First-principles data

* cubic ScNi₄Au intermetallic in F-43m, V_Ni⁰ center, 24 atoms per supercell: HISS electronic DOS in a window of about ±0.4 eV centered on the Fermi energy 0.302 states/eV per atom, spin polarisation in the vicinity of the Fermi level 8.79 %, cell spin magnetic moment 9.486 μ_B, highest spin moment of any atom 0.869 μ_B
* tetragonal SrCuBi intermetallic in P4/nmm: r2SCAN-L electronic DOS in a window of about ±0.4 eV centered on the Fermi energy 0.145 states/eV per atom
* tetragonal strontium scandium palladium phosphide Sr₂ScPd₇P₃ in I-4m2, K_Sr center, 1 in every 4 substituted: HSE12s electronic DOS in a window of about ±0.4 eV centered on the Fermi energy 0.349 states/eV per atom
* Ti2GaN in P63/mmc, C substituting for N, 12.5% C: GGA-PBEsol electronic DOS in a window of about ±0.4 eV centered on the Fermi energy 0.418 states/eV per atom
* tetragonal zirconium tantalum germanide Zr₅TaGe₄ in P4/m: OFR2 electronic DOS in a window of about ±0.4 eV centered on the Fermi energy 0.632 states/eV per atom
* tetragonal barium strontium indium oxide Ba₂SrInO in P4/mmm: r²SCAN electronic DOS in a window of about ±0.4 eV centered on the Fermi energy 0.599 states/eV per atom
* rhombohedral SrMgNiGa intermetallic in R3m: r2SCAN+SOC electronic DOS in a window of about ±0.4 eV centered on the Fermi energy 0.578 states/eV per atom
* β-ditantalum nitride, F_N center (site 1 of 2), 1 in every 9 substituted: HSE electronic DOS in a window of about ±0.4 eV centered on the Fermi energy 0.320 states/eV per atom
* NiSnSb in R-3m, In substituting for Sn, 25% In: LDA (VWN) electronic DOS in a window of about ±0.4 eV centered on the Fermi energy 0.487 states/eV per atom
* In2S in R-3m: HSE12s electronic DOS in a window of about ±0.4 eV centered on the Fermi energy 0.283 states/eV per atom
* trigonal MoP (molybdenum phosphide) in P3m1: r2SCAN+rVV10+SOC electronic DOS in a window of about ±0.4 eV centered on the Fermi energy 0.393 states/eV per atom
* hexagonal zirconium aluminum antimonide Zr₅AlSb₃ in P6₃/mcm: vdW-DF2 electronic DOS in a window of about ±0.4 eV centered on the Fermi energy 0.492 states/eV per atom
* Hf4InN3 in P63/mmc: GGA-PBEsol electronic DOS in a window of about ±0.4 eV centered on the Fermi energy 0.242 states/eV per atom
* L10 VRh, Mn_V center, 1 in every 16 substituted: SOGGA electronic DOS in a window of about ±0.4 eV centered on the Fermi energy 1.024 states/eV per atom
* tetragonal ordered Hf₀.₅Zr₀.₅GeAs in P4mm, P_As center (5-fold site), 1 in every 8 substituted: r²SCAN electronic DOS in a window of about ±0.4 eV centered on the Fermi energy 0.308 states/eV per atom
* tetragonal Hf₂MoPt intermetallic in P4/mmm, Zr_Hf center, 1 in every 16 substituted: GGA-PBEsol electronic DOS in a window of about ±0.4 eV centered on the Fermi energy 0.643 states/eV per atom